- TiCo2Al, (100) film, about 9 Å thick (on the ordered crystal's own axes), with Ni for the outermost Al: r2SCAN (remark: doubtful) electron spin polarization in an energy window around EF -25.19 %, largest atomic spin magnetic moment 1.471 μ_B